Calculated properties

* VThO₄ (space group I4₁/amd, #141): r2SCAN meta-GGA magnetic moment per atom 0.0 Bohr magnetons per atom
* Sc₂Cs₃Br₉ (space group R3̄m, #166): r2SCAN+rVV10 magnetic moment per atom 0.0 Bohr magnetons per atom
* ScLi₃Br₆ (space group C2/m, #12): r2SCAN meta-GGA magnetic moment per atom 0.0 Bohr magnetons per atom
* Li2Mn3O5 (space group C2/m): r2SCAN meta-GGA magnetic moment per atom 0.0 Bohr magnetons per atom
* EuRbO₂ (space group R3̄m, #166): r2SCAN meta-GGA (remark: the magnetic order is undecided) magnetic moment per atom 1.5 Bohr magnetons per atom
* PaO2Cl (space group P-3m1): r2SCAN meta-GGA magnetic moment per atom 0.0 Bohr magnetons per atom
* Al₂NiSc (space group Cmcm, #63): r2SCAN meta-GGA magnetic moment per atom 0.0 Bohr magnetons per atom
* orthorhombic SiS₂ (space group Ibam, #72): r2SCAN+rVV10 magnetic moment per atom 0.0 Bohr magnetons per atom
* Hf₂LiAsSe₃ (space group P1̄, #2): r2SCAN meta-GGA magnetic moment per atom 0.0 Bohr magnetons per atom
* AlMg₂Li₄Si (space group P4̄m2, #115): HSE06 hybrid DFT magnetic moment per atom 0.0 Bohr magnetons per atom
* NiLuO₃ (space group R3, #146): r2SCAN+U magnetic moment per atom 0.2 Bohr magnetons per atom
* InAgTb (space group P6₃/mmc, #194): r2SCAN meta-GGA (remark: 4f moments left out) magnetic moment per atom 0.0 Bohr magnetons per atom